Calculated properties

At the PBEsol level, a (11-20) slab of rubidium lead thallium bromide RbPbTlBr6 in P312 (t_film = 11.3 Å) shows a theoretical band-gap energy of 1.57 eV.